{"formula": "WSe2", "sg": "P63mc, no. 186", "xc": "HISS", "remark": "doubtful: it includes the strain energy of another functional's geometry", "energy relative to the trigonal prismatic (2H) structure [meV/atom]": 3.73}